{"compound": "Sc3Ti5N8", "space_group": "R-3m, No. 166", "system": "O on the N site (next to 3 Sc and 3 Ti), 6.25% O-doped", "method": "HSE12s", "density of states within about 0.4 eV of the Fermi energy [states/eV per atom]": 0.288}
{"compound": "VPt4Pd2", "space_group": "C2/m, No. 12", "system": "neutral vanadium antisite on the Pd site, 28-site supercell", "method": "GGA-PBEsol", "density of states within about 0.4 eV of the Fermi energy [states/eV per atom]": 1.005}
{"compound": "Y3SnTe2", "space_group": "Immm, No. 71", "system": "I on the Te site, 25% I-doped", "method": "GGA-PBEsol", "density of states within about 0.4 eV of the Fermi energy [states/eV per atom]": 0.441}
{"compound": "YCuSi", "space_group": "Pmmm, No. 47", "method": "GGA-PBEsol", "density of states within about 0.4 eV of the Fermi energy [states/eV per atom]": 0.484}